Calculated properties

crystal & symmetry & method & clamped-ion permittivity ε∞ computed with the r2SCAN functional \\
\hline
ZnSiTeO6 & P312 & r2SCAN & 3.70 \\
LiBa4SbTe3 & P3m1 & r2SCAN & 6.18 \\